Computed values

When Nb2O5 (phase not stated) is measured, the ionisation energy is 7.79 eV. With DFT (PBEsol), we obtain for the R-Nb2O5(100) surface (space group C2/m) (19.3 Å thick layer) an ionization energy of 5.84 eV.

Calculations on an atomically thin sheet of BiS3Sb3Te3 with PBEsol+D3 (remark: doubtful) yield an ionization energy of 5.04 eV.

With WC, we obtain for ordered FeS0.5Te0.5 (space group P21/m) (remark: doubtful: it includes the strain energy of another functional's geometry) a formation energy per atom of -0.21 eV per atom.

With DFT (PBE), we obtain for a (111) slab of Ni (about 12 Å thick, with palladium in place of the outermost nickel) a total magnetic moment per atom of 0.48 μ_B/atom.